wurtzite Al$_{0.67}$Sc$_{0.33}$N(0001) capacitor with short-circuited Mo(110) electrodes, 8 cation planes thick, ordered alloy with zigzag chains of the rarer cation, bcc Mo strained to fit the film, abrupt single-domain model, with 1/3 N removed for each outermost cation at its top interface, polarized toward the top interface, at the interface that the polarization points toward; r2SCAN+rVV10 (remark: not checked against measurements); number of contacts from film N to electrode Mo, normalized by interface area: 1.2 per nm²; minimum N(film)–Mo(electrode) interatomic distance d$_{min}$: 2.56 angstrom; mean contact distance between the film's nitrogen and the electrode's molybdenum atoms: 2.56 angstrom; number of contacts from film Al to electrode Mo, normalized by interface area: 21.7 per nm²; minimum Al(film)–Mo(electrode) interatomic distance d$_{min}$: 2.63 angstrom; mean contact distance between the film's aluminum and the electrode's molybdenum atoms: 2.89 angstrom